Simulation summary

Q: What does DFT (r2SCAN) give for an O vacancy with added H and F near the interface of HfO2/SiO2 on Si0.75Ge0.25(001) strained to Si (at a depth of 0.1 Å in a-SiO2 from interface 1, its boundary with the upper Si0.75Ge0.25(001) surface) (remark: one site in one model; not checked against measurements)?
A: The binding energy (positive if bound) relative to a free H atom and a free F atom (charge 0 before and after) is 7.40 eV, the binding energy (positive if bound) relative to a free H atom and a free F atom (Fermi level at the VBM of Si0.75Ge0.25) is 7.40 eV, the binding energy (positive if bound) relative to a free H atom and a free F atom (Fermi level at mid-gap of Si0.75Ge0.25) is 7.40 eV and the binding energy (positive if bound) relative to a free H atom and a free F atom (Fermi level at the CBM of Si0.75Ge0.25) is 7.40 eV.

Task: estimate the DD-r2SCAN result for the Mg_B–Mg_B center in zincblende BN (global-minimum configuration found for each charge state) (remark: the pair may not be bound; not checked against measurements).
Answer: relaxation volume (charge -2, Fermi level at the valence band top) 20.7 Å³, relaxation volume (charge -2, Fermi level at the conduction band bottom) 19.5 Å³, slope of the formation energy with tensile biaxial strain in the (001) plane (charge -2, Fermi level at the valence band top, minimum over orientations) -867 meV/%, slope of the formation energy with tensile biaxial strain in the (001) plane (charge -2, Fermi level at the valence band top, maximum over orientations) -767 meV/%, slope of the formation energy with tensile strain under uniaxial stress along [110] (charge -2, Fermi level at the valence band top, minimum over orientations) -440 meV/% and slope of the formation energy with tensile strain under uniaxial stress along [110] (charge -2, Fermi level at the valence band top, maximum over orientations) -334 meV/%

Task: estimate the DFT (r2SCAN) result for the H_i–V_O center in HfO4Zr [Pc] (2Hf+2Zr-coordinated O site (mean 2.19 Å), net spin polarization 0 μB in the -1 charge state and 1 μB in the -2 charge state, -2 state taken in its metastable configuration) (remark: one charge would lose its carrier to a band; the host also self-traps holes; such energies were too low in their lab check).
Answer: vertical emission energy if radiative (hole capture at charge -2) 3.76 eV

Q: What does optB88-vdW//rev-vdW-DF2 give for the reaction cyclo[CH(SiI2)CHCHCHCH]* → cyclo[CH(SiI)CHCHCHCH]* + I* on Si/Ti-terminated Ti5Si3(0001) (remark: the same calculation in rev-vdW-DF2 missed its lab check; the surface itself rearranges; the program warned about an electronic state)?
A: The activation barrier from the adsorbed reactant is 0.57 eV.

Q: What does HSE06 on r2SCAN geometries give for the 24 Ga atoms in a-InGaO (In:Ga = 2:1) (defect-free quenched configuration #7) (remark: such values missed their lab check; a learned potential made the glass)?
A: The mean size of the quadrupole coupling C_Q of ⁷¹Ga (over all) is 20.0 MHz, the mean size of the quadrupole coupling C_Q of ⁷¹Ga (over the 14 bonded to 4 O) is 21.9 MHz and the mean size of the quadrupole coupling C_Q of ⁷¹Ga (over the 10 bonded to 5 O) is 17.3 MHz.

Q: What does HSE06 on r2SCAN geometries give for a Zn atom (bonded to 4 O; 3.55 Å from the defect) at an O vacancy with one H 2.5 Å away (charge -1; as H on metal; the missing O was bonded to 2 Ga and 2 Zn; the metals nearest to the vacant site are Zn at 1.6 Å, Ga at 2.1 Å, Ga at 2.2 Å, Zn at 2.4 Å and Ga at 3.6 Å) in a-GaZnO (Ga:Zn = 2:1) (remark: such values missed their lab check; a learned potential made the glass; metals trap two of the electrons)?
A: The quadrupole coupling C_Q of ⁶⁷Zn is 28.0 MHz.

Q: What does PBE0-D3(BJ)/SMD//B3LYP-D4 give for aqueous Si-N scission of Si(NHSiH3)(OH)2-NHSiH3 (SiN cluster model) by 2 HF (3 additional explicit water molecules, 1 M preassociated etchant, associative pathway) (remark: this method missed its lab check)?
A: The Gibbs energy of the reactant complex relative to the separated reactants (25 °C) is 11.5 kJ/mol, the Gibbs energy of the first transition state relative to the separated reactants (Si-F forms, 25 °C) is 49.1 kJ/mol, the Gibbs energy of the first intermediate relative to the separated reactants (adduct, 25 °C) is -0.7 kJ/mol, the Gibbs energy of the second intermediate relative to the separated reactants (adduct, 25 °C) is -1.8 kJ/mol, the Gibbs energy of the second transition state relative to the separated reactants (Si-N breaks, 25 °C) is 4.7 kJ/mol and the Gibbs energy of the product complex relative to the separated reactants (25 °C) is -41.0 kJ/mol.

Q: What does rev-vdW-DF2 give for the reaction Ru(tmm)(CO)3* → Ru(CO)3* + tmm* on Ru(10-15) precovered with 8.9 O per nm² (1.69 nm² cell, tmm: trimethylenemethane) (remark: this method missed its lab check on clean surfaces' barriers; the layer has a lower arrangement that the search missed; the layer rearranges into a higher form than its reference, and a lower one may exist; the search may have missed a lower arrangement of the layer; the clean surface's value is doubtful)?
A: The energy of the transition state less that on the clean surface, both relative to the gas is 2.75 eV.